Calculated properties

| Compound | Symmetry | Theory | ΔEf [eV per atom] |
|---|---|---|---|
| RbTlI2 | R3m | HSE | -1.2 |